Calculated properties

At the r2SCAN meta-GGA level, Ca5PdPt4 (space group P4/mmm) shows a dNN(Ca–Pt) of 2.98 Å and a dNN(Ca–Pd) of 3.05 Å.